First-principles data

| Crystal | Case | Functional | Remark | Forward-switching intrinsic E$_{c}$, from the steepest gradient of the energy–polarization path [MV/cm] | Backward intrinsic coercive field (maximum-slope estimate from the switching path) [MV/cm] |
|---|---|---|---|---|---|
| anion-doped polar o-HfO$_{2}$ with 3.12% of the anion sites occupied by N and 1.56% of the O sites vacant as charge compensation | (111)-oriented film under -2% in-plane biaxial strain, Hf$_{32}$O$_{61}$N$_{2}$ cell, homogeneous polarization reversal in which the polar layers become spacers and the spacers become polar | DFT-LDA | the same calculation in r2SCAN+rVV10 missed its lab check; real films switch at far lower fields | 12.4 | 9.6 |
| Hf$_{0.5}$Zr$_{0.5}$O$_{2}$:Ba (Pca2₁, 6.25% cation-site substitution, 3.12% of O sites vacant for charge balance) | 0% biaxially strained (001) film, disorder represented by a single Hf$_{15}$Zr$_{15}$Ba$_{2}$O$_{62}$ SQS, concerted polarization flip via Pbcm as the oxygens pass between cations from one side of their plane to the other | DFT-LDA | the same calculation in r2SCAN+rVV10 missed its lab check; real films switch at far lower fields | 17.4 | 17.8 |
| Hf$_{0.5}$Zr$_{0.5}$O$_{2}$:Pr (Pca2₁, 6.25% cation-site substitution, 1.56% of O sites vacant for charge balance) | zero stress, single Hf$_{15}$Zr$_{15}$Pr$_{2}$O$_{63}$ SQS, homogeneous polarization switching via the tetragonal phase | r2SCAN meta-GGA | the same calculation in r2SCAN+rVV10 missed its lab check; the tetragonal structure is distorted; real films switch at far lower fields | 14.0 | 9.9 |
| Hf$_{0.5}$Zr$_{0.5}$O$_{2}$ in space group Pca2₁ (No. 29) | +1% biaxially strained (011) film, disorder represented by a single Hf$_{16}$Zr$_{16}$O$_{64}$ SQS, concerted polarization flip via Pbcm as the oxygens pass between cations from one side of their plane to the other | DFT-LDA | the same calculation in r2SCAN+rVV10 missed its lab check; real films switch at far lower fields | 16.3 | 16.6 |
| Hf$_{0.75}$Zr$_{0.25}$O$_{2}$:Ge (Pca2₁, Ge on 6.25% of cation sites) | zero stress, single Hf$_{23}$Zr$_{7}$Ge$_{2}$O$_{64}$ SQS, homogeneous polarization switching via the tetragonal phase | DFT (PBEsol) | the same calculation in r2SCAN+rVV10 missed its lab check; real films switch at far lower fields | 10.3 | 11.9 |
| polar orthorhombic (Pca21) ZrO$_{2}$ with La on 6.25% of the cation sites and W on 3.12% of the cation sites | zero stress, single Zr$_{29}$La$_{2}$WO$_{64}$ SQS, homogeneous polarization switching via the tetragonal phase | r2SCAN+rVV10 | this method missed its lab check; real films switch at far lower fields | 6.1 | 8.1 |
| AlN (wurtzite), Li content 8.33% and P content 8.33% of cation sites | σ = 0, Al$_{40}$Li$_{4}$P$_{4}$N$_{48}$ SQS (one configuration), homogeneous P reversal, wurtzite → h-BN-like → inverted wurtzite | DFT (PBEsol) | the same calculation in r2SCAN+rVV10 missed its lab check; real films switch at far lower fields | 19.6 | 19.0 |
| Hf$_{0.5}$Zr$_{0.5}$O$_{2}$:Sr (Pca2₁, 3.12% cation-site substitution, 1.56% of O sites vacant for charge balance) | -3% biaxially strained (111) film, disorder represented by a single Zr$_{16}$Hf$_{15}$SrO$_{63}$ SQS, concerted polarization flip via Pbcm as the oxygens pass between cations from one side of their plane to the other | DFT-LDA | the same calculation in r2SCAN+rVV10 missed its lab check; real films switch at far lower fields | 15.7 | 20.1 |
| polar orthorhombic (Pca21) Hf0.5Zr0.5O2 with uncompensated vacancies on 3.12% of the O sites | (111) film at 0% biaxial strain, one quasi-random Hf16Zr16O62 cell, uniform polarization reversal through the tetragonal structure | DFT-LDA | the same calculation in r2SCAN+rVV10 missed its lab check; real films switch at far lower fields | 15.3 | 15.4 |
| polar orthorhombic (Pca21) HfO2 with Y on 6.25% of the cation sites and Ta on 6.25% of the cation sites | (001) film at +2% biaxial strain, one quasi-random Hf28Y2Ta2O64 cell, uniform polarization reversal with the polar and spacer layers swapping roles | DFT-LDA | the same calculation in r2SCAN+rVV10 missed its lab check; real films switch at far lower fields | 23.6 | 29.2 |
| polar orthorhombic (Pca21) HfO$_{2}$ with Y on 6.25% of the cation sites and V on 6.25% of the cation sites | zero stress, single Hf$_{28}$Y$_{2}$V$_{2}$O$_{64}$ SQS, homogeneous polarization switching via the tetragonal phase | DFT (PBEsol) | the same calculation in r2SCAN+rVV10 missed its lab check; the tetragonal structure is distorted; real films switch at far lower fields | 9.4 | 11.5 |
| ZrO$_{2}$:Nd (Pca2₁, 6.25% cation-site substitution, 1.56% of O sites vacant for charge balance) | (111)-oriented film at +2% epitaxial strain, biaxial, one Zr$_{30}$Nd$_{2}$O$_{63}$ special quasirandom structure, uniform switching through the t-phase | r2SCAN meta-GGA | the same calculation in r2SCAN+rVV10 missed its lab check; probably an upper bound; the tetragonal structure is distorted; real films switch at far lower fields | 13.4 | 3.8 |
| polar orthorhombic (Pca21) HfO$_{2}$ with Mg on 6.25% of the cation sites and Nb on 12.5% of the cation sites | zero stress, single Hf$_{26}$Nb$_{4}$Mg$_{2}$O$_{64}$ SQS, homogeneous polarization switching via Pbcm, O ions crossing the cation planes | DFT-LDA | the same calculation in r2SCAN+rVV10 missed its lab check; real films switch at far lower fields | 17.2 | 17.9 |
| o-Hf$_{0.5}$Zr$_{0.5}$O$_{2}$ (Pca2₁, polar) with 1.56% of O sites vacant and uncompensated | 0% biaxially strained (001) film, disorder represented by a single Hf$_{16}$Zr$_{16}$O$_{63}$ SQS, concerted polarization flip via Pbcm as the oxygens pass between cations from one side of their plane to the other | DFT (PBEsol) | the same calculation in r2SCAN+rVV10 missed its lab check; real films switch at far lower fields | 15.7 | 15.8 |
| polar orthorhombic (Pca21) Hf0.5Zr0.5O2 with N on 3.12% of the anion sites and compensating vacancies on 1.56% of the O sites | (111) film at +2% biaxial strain, one quasi-random Hf16Zr16O61N2 cell, uniform polarization reversal with oxygen crossing the cation planes, through Pbcm | DFT (PBEsol) | the same calculation in r2SCAN+rVV10 missed its lab check; real films switch at far lower fields | 18.1 | 17.1 |
| polar orthorhombic (Pca21) HfO$_{2}$ with Mg on 3.12% of the cation sites and Nb on 6.25% of the cation sites | zero stress, single Hf$_{29}$Nb$_{2}$MgO$_{64}$ SQS, homogeneous polarization switching via Pbcm, O ions crossing the cation planes | r2SCAN meta-GGA | the same calculation in r2SCAN+rVV10 missed its lab check; real films switch at far lower fields | 17.6 | 18.0 |